Formula & Space group & System & Theory & Remark & Result \\
\hline
the reaction CH2CHC(O)CCHC* → CHCHC(O)CCHC* + H* on Mo(110) & - & - & harmonic transition-state theory on r2SCAN+rVV10//rev-vdW-DF2 & the same calculation in rev-vdW-DF2 missed its lab check on barriers & 200 °C forward rate constant, log10(k/s⁻¹) 9.0; 300 °C forward rate constant, log10(k/s⁻¹) 9.7; 400 °C forward rate constant, log10(k/s⁻¹) 10.3; log10 k$_{b}$ (s⁻¹ per site, unit coverages) at 300 °C 3.4 \\
hexagonal La2O3 & P-3m1 & Gd on La's site & DD-RSH-CAM & - & r$_{min}$(Gd–O), charge state q = +2 2.23 angstrom; off-center displacement of Gd (charge state +2) 0.31 angstrom; r$_{min}$(Gd–O), charge state q = 0 2.29 angstrom; off-center displacement of Gd (charge state 0) 0.06 angstrom; r$_{min}$(Gd–O), charge state q = -1 2.26 angstrom; off-center displacement of Gd (charge state -1) 0.07 angstrom \\
a-InGaZnO (In:Ga:Zn = 10:1:1) & - & In atom (with a share of the trapped electrons; neighbours O at 2.16, 2.23, 2.33 and 2.64 Å; nearest metal In at 3.03 Å; 3.27 Å from the defect) at an O vacancy holding one H (charge -1; as H on metal; the missing O was bonded to 2 In and 1 Ga; nearest metals Ga at 2.0 Å, In at 2.7 Å, In at 3.0 Å, In at 3.1 Å and In at 3.4 Å) & LAK ΔSCF on r2SCAN geometries & not checked against measurements; a learned potential made the glass; it may ionize in a larger cell; metals trap two of the electrons, and in HSE06 such forms are almost never as stable as charge +1; includes a lasting rearrangement of the glass; without the cell's charged background, about 0.2 eV higher per unit of positive charge & core-electron binding energy shift ΔCEBE of In 3d from the In mean in the defect-free film -0.50 eV \\
NH* → H* + N* on W(110) & - & - & harmonic transition-state theory on RPBE//rev-vdW-DF2 & - & 200 °C forward rate constant, log10(k/s⁻¹) 1.7; 300 °C forward rate constant, log10(k/s⁻¹) 3.7; 400 °C forward rate constant, log10(k/s⁻¹) 5.2; log10 k$_{b}$ (s⁻¹ per site, unit coverages) at 300 °C 0.6 \\
4H-SiC(0001), with one H on each top Si atom & - & band of the Si-H stretch of SiH bonded to three C (the lower in wavenumber of 2 such; 2 modes per cell) at the reacting site after the step Si-H* + HfCl4 → Si-HfCl3* + HCl, 1.0 nm² cell & rev-vdW-DF2 & the product may have lower forms & intensity-weighted centroid of the harmonic frequencies 1933 cm^-1 \\
amorphous Ta$_{2}$O$_{5}$ film surface with an areal OH density of 4.7/nm² & - & reaction O-H* + Ru(EtCp)2 → O-Ru(EtCp)* + EtCpH (Ru(EtCp)2 = bis(ethylcyclopentadienyl)ruthenium) at a full inhibitor layer of (dimethylamino)trimethylsilane (bound by SiMe3(NMe2) + H* → SiC3H9* + C2H7N; 3.9 per nm²), 1.27 nm² supercell, gas pressure 10 Pa & transition-state theory on optB88-vdW//r2SCAN+rVV10 & not checked against measurements; crowded by its periodic images; from a constrained structure, not a true saddle; one patch of a glass that a learned potential made; the slab has a lower form; with estimated vibrations & common logarithm of the forward reaction rate coefficient (per second, from the adsorbed state) at 250 °C -53.7 \\
Al$_{7}$BN$_{8}$ & Cm & Hf$_{Al}$, alloy with ordered site occupancy, 4b crystallographic site with 4 adjacent nitrogen atoms, 1.90 Å away on average & HSE06 & a lower state may be missing; this method missed its lab check on levels & zero-phonon line energy E$_{ZPL}$ for capture of a hole by the defect with charge 0 3.74 eV; Franck–Condon relaxation energy on hole trapping by the 0 charge state 1.06 eV; average phonon energy for hole capture in charge state 0 82 meV; lower bound on the Huang–Rhys factor S for hole capture in charge state 0 12.8; crossing-point barrier for nonradiative multiphonon hole capture by the center in charge state 0 1.70 eV; free-to-bound emission peak (radiative hole capture, initial q = 0) 2.68 eV \\
a free-standing (001) film of 6 cation layers cut from monoclinic (P21/c) ZrO2 & - & with 2 × (O replaced by 2 F) on each face per 27 Å² cell & r2SCAN+rVV10 & not checked against measurements & tensile (+) or compressive (−) surface stress along the cell's 5.13 Å axis 0.19 N/m; surface stress component perpendicular to the 5.13 Å axis (positive in tension) -0.95 N/m; absolute value of the shear surface stress τ$_{xy}$ with x parallel to the 5.13 Å lattice vector 1.35 N/m \\